Computed values

Task: estimate the r²SCAN+rVV10 result for LiO(11-20) covered by Cu2ZnGeS4(110).
Answer: ideal work of separation 0.56 J/m2, minimum interfacial distance 1.91 angstrom and interface dipole barrier 0.85 eV